DFT results

1. underdense amorphous InGaZnO4 of density 5.24 g/cm³, Ga atom (bonded to 5 O; 3.67 Å from the defect) at interstitial H (charge -1; as a hydroxyl; nearest metals In at 2.6 Å, Zn at 2.6 Å, Ga at 3.0 Å, Ga at 3.0 Å and Ga at 3.1 Å): r²SCAN (remark: such values missed their lab check; a learned potential made the glass; metals trap two of the electrons, and in HSE06 such forms are almost never as stable as charge +1) quadrupole interaction constant C_Q of the ⁷¹Ga nucleus 18.5 MHz, asymmetry parameter of the nuclear quadrupole interaction 0.16